First-principles data

triclinic PdPt3Si4 (P-1), uniaxial strain ∥ [100]: -4.5%
functional: rSCAN
calculated band gap: 0.00 eV

orthorhombic Au2CdGeS4 (Pmn21), using the Au2ZnGeS4 cell parameters
functional: HSE06
calculated band gap: 1.93 eV